DFT results

When a Zn atom (bonded to 3 O; to 4 O without the defect; 2.52 Å from the defect) at an O vacancy holding two H (charge +2; as one H on metal and a hydroxyl; the missing O was bonded to 1 In, 1 Ga and 2 Zn; nearest metals Ga at 1.8 Å, In at 2.1 Å, Zn at 2.4 Å, Zn at 2.5 Å and In at 3.5 Å) in a-InGaZnO₄ obtained at a quenching rate of 270 K ps⁻¹ is calculated with r2SCAN meta-GGA (remark: such values missed their lab check; a learned potential made the glass), the ⁶⁷Zn C_Q is 50.5 MHz and the quadrupole asymmetry parameter η is 0.16.